hexagonal RbHgSb (P6₃/mmc, hexagonal) by HSE06 => theoretical band gap including spin-orbit coupling 0.31 eV
triclinic Pd₄Te₃Br₄ (P-1, triclinic) by r²SCAN+rVV10 => Pd 4d orbital occupancy per atom 9.1, normalized first moment of the occupied Pd 4d projected density of states about the VBM -2.49 eV, Te 5s orbital occupancy per atom 1.8, normalized first moment of the occupied Te 5s projected density of states about the VBM -11.39 eV, Te 5p orbital occupancy per atom 3.8, normalized first moment of the occupied Te 5p projected density of states about the VBM -3.13 eV
Pd6Sn2Sb (P-62m) by r²SCAN => ρλ figure of merit along the worst transport axis 20.3 ×10⁻¹⁶ Ω m²
CsPaUO6 (Imma) by r²SCAN => shortest U–O distance 2.06 angstrom, shortest Pa–O distance 2.14 angstrom, shortest Cs–O distance 3.46 angstrom
tetragonal Sc₃MnPd₁₂ (P4/mmm, tetragonal) by r²SCAN => Sc 3d orbital occupancy per atom 1.7, barycentre of the filled part of the Sc 3d band referenced to the Fermi energy -2.63 eV, Mn 3d orbital occupancy per atom 5.4, barycentre of the filled part of the Mn 3d band referenced to the Fermi energy -2.99 eV, Pd 4d orbital occupancy per atom 9.4, barycentre of the filled part of the Pd 4d band referenced to the Fermi energy -2.73 eV
monoclinic Ti₂SbS₆ (C2/m, monoclinic) by r²SCAN+rVV10 => barycentre of the filled part of the S 3p band referenced to the Fermi energy -3.12 eV
orthorhombic Y₅Si₂Sb₂ (Cmce, orthorhombic) by r²SCAN+rVV10 => Y-4d N(EF) per eV per Y atom 1.11, Si-3p N(EF) per eV per Si atom 0.090, Sb-5s N(EF) per eV per Sb atom 0.010, Sb-5p N(EF) per eV per Sb atom 0.072
rhombohedral KEuS₂ (R-3m, rhombohedral) by r²SCAN+rVV10 => reflectance at 450 nm 16 %, reflectance at 550 nm 11 %, reflectance at 633 nm 13 %, reflectance at 650 nm 13 %
Rb2YBiSe4 (P2/m) by r²SCAN+rVV10 => volume 31 Å³ per atom
orthorhombic YSc₃As₄ (Cmmm, orthorhombic) by r²SCAN => ⟨q_Bader⟩(Y) 1.79 e, ⟨q_Bader⟩(Sc) 1.69 e, ⟨q_Bader⟩(As) -1.71 e
trigonal Rb₃Ag₂PbCl₉ (P-3m1, trigonal) by r²SCAN+rVV10 => electric field gradient (EFG) Vzz at silver nuclei -0.06 ×10²¹ V/m², ηQ(Ag) 0.00, electric field gradient (EFG) Vzz at lead nuclei -0.53 ×10²¹ V/m², ηQ(Pb) 0.00
hexagonal Nb₄ZnInC₂ (P-6m2, hexagonal) by r²SCAN => shortest Nb–C distance 2.17 angstrom, shortest Nb–Zn distance 2.85 angstrom, shortest Nb–In distance 3.04 angstrom
tetragonal Ca₂Pt₄AuGa₃ (P-4m2, tetragonal) by r²SCAN => CIE 1976 lightness 81, CIELAB a* (+ red, − green) -1, CIELAB b* 6, chroma in the CIE L*a*b* colour space 7
orthorhombic Na₂H₂P₂O₇ (Fddd, orthorhombic) by r²SCAN => hole effective mass along the a axis 9.6 m_0, hole effective mass along c 31 m_0
tetragonal Cu₂AsTe₄ (P-42m, tetragonal) by r²SCAN+rVV10 => ε″ (interband, 0.5 eV) 48, ε″ (interband, 0.75 eV) 27, ε″ (interband, 1 eV) 19, ε″ (interband, 1.25 eV) 12, ε″ (interband, 1.5 eV) 7.9, ε″ (interband, 2 eV) 10
tetragonal BaMg₂MnH₈ (P4₂/mmc, tetragonal) by r²SCAN => in-plane (ab) electron effective mass 2.0 m_0, electron effective mass along c 3.5 m_0
orthorhombic SrCa₄Rh₂ (Ima2, orthorhombic) by r²SCAN => ρλ figure of merit along the worst transport axis 36.4 ×10⁻¹⁶ Ω m²
hexagonal YAuS₂ (P6₃/mmc, hexagonal) by HSE06 => theoretical energy band gap 2.6 eV
monoclinic SrPd(PO₄)₂ (C2/c, monoclinic) by r²SCAN => ⟨V_Bader⟩(Sr) 17.5 Å^3, ⟨V_Bader⟩(Pd) 10.6 Å^3, ⟨V_Bader⟩(P) 2.9 Å^3, ⟨V_Bader⟩(O) 14.7 Å^3
TiV2B2 (P4/mbm) by r²SCAN => ΔEf -0.7 eV/atom
triclinic La₂MgCrO₆ (P-1, triclinic) by HSE06 => theoretical smallest direct band-gap energy Eg,dir 2.45 eV
monoclinic PdCu₃Zn (C2/m, monoclinic) by r²SCAN => density of electronic states at εF 0.30 per eV per atom
cubic NpBe₁₃ (Fm-3c, cubic) by r²SCAN => ρ 4.38 g/cc; vs measured: density = 4.347 g/cm³ (X-ray density)
trigonal SrRuOsO₆ (P312, trigonal) by r²SCAN shifted to the HSE06 gap => ordinary refractive index at 589 nm 4.75, nc(589 nm) 2.22